Relaxed structures from a DFT study of the aqueous cleavage of the Si-N bond of Si(NHSiH3)2(OH)-NHSiH3 (a cluster model of silicon nitride) by acid hydrolysis with H3O⁺; 3 further explicit waters

They can include metastable forms and fragments. Learned potentials proposed many of the starting structures.

An intermediate (22 H, 3 N, 5 O and 4 Si atoms, charge +1, singlet), relaxed in B3LYP-D4 in a continuum of water:
34
pbc="F F F"
O -1.964 -0.279 -0.379
Si -0.339 -0.574 -0.203
N 0.23 -1.684 0.983
Si 0.142 -1.588 2.711
N -0.601 -2.03 -1.539
Si -1.664 -1.624 -2.952
N 0.784 0.258 -1.249
Si 0.7 1.958 -1.641
O -2.585 1.957 1.262
O 3.304 0.115 0.25
O 1.993 1.735 1.991
O -0.22 0.842 1.043
H -2.372 0.47 0.096
H 0.497 -2.61 0.65
H 1.173 -0.705 3.313
H 0.356 -2.963 3.228
H -1.183 -1.104 3.175
H -1.023 -2.825 -1.04
H -1.261 -2.528 -4.054
H -1.423 -0.221 -3.332
H -3.058 -1.883 -2.556
H 2.5 0.101 -0.321
H -0.697 2.458 -1.611
H 1.248 2.117 -3.009
H 1.501 2.785 -0.708
H 1.141 -0.288 -2.035
H -3.09 1.889 2.088
H -2.737 2.857 0.931
H 2.615 1.189 1.443
H 3.992 0.527 -0.295
H 0.64 1.224 1.447
H 2.114 1.423 2.902
H -1.019 1.391 1.27
H 0.307 -2.389 -1.861
